cubic intermetallic Mn2NbAl in Fm-3m | r²SCAN | spectral reflectance R(λ) at 450 nm: 52 % | spectral reflectance R(λ) at 550 nm: 48 % | spectral reflectance R(λ) at 633 nm: 50 % | spectral reflectance R(λ) at 650 nm: 51 %